At the r2SCAN level, an atomically thin sheet of ScBiTe₃ (scandium bismuth telluride) (space group R3m, rhombohedral) (thickness of 2 layers) (remark: doubtful) shows an ionization potential of 6.2 eV.
At the optB88-vdW level, an atomically thin sheet of TiSn₂Pt₂Se₁₀ (titanium tin platinum selenide) shows an ionization potential of 5.8 eV.
At the r2SCAN level, an atomically thin sheet of GaTe (gallium telluride) (space group R-3m, rhombohedral) (thickness of 2 layers) shows an ionization potential of 5.1 eV. In experiments on GaTe (C2/m), the ionisation energy is 4.95 eV.
At the rMS-RPBEl level, the (11-20) surface of InBP2 (space group P3m1) (9.0 Å film) shows an ionization potential of 4.7 eV.
At the HISS level, the (11-20) surface of HgZn4SeTe4 (space group R3m) (8.6 Å film) shows an ionization potential of 6.0 eV.
According to HSE06, the (100) facet of BeCd₄Te₅ (beryllium cadmium telluride) (space group Imm2, orthorhombic) (thickness t = 6.7 Å) has an ionization potential of 5.8 eV.
At the HSE06 level, the (10-10) facet of Li₃LaAs₂ (lithium lanthanum arsenide) (space group P-3m1, trigonal) (thickness t = 14.9 Å) shows an ionization potential of 4.3 eV.
According to r2SCAN, the (110) facet of Fr₂TlAlF₆ (francium thallium aluminum fluoride) (space group Fm-3m, cubic) (thickness t = 12.9 Å) has an ionization potential of 7.0 eV.
At the r2SCAN level, the (010) facet of BaTiO₃ (barium titanium oxide) (space group C2/c, monoclinic) (thickness t = 10.8 Å) shows an ionization potential of 5.7 eV.
According to TM, the (11-20) facet of GaAl₃P₃As (space group P3m1, trigonal) (thickness t = 7.8 Å) has an ionization potential of 5.7 eV.
At the HISS level, the (101) surface of scheelite-type LuVO4 (space group I41/a) (13.5 Å film) shows an ionization potential of 7.7 eV.
At the r²SCAN+D3(BJ) level, the (100) facet of ZnP₂ (zinc phosphide) (space group Pna2₁, orthorhombic) (thickness t = 9.2 Å) shows an ionization potential of 5.1 eV.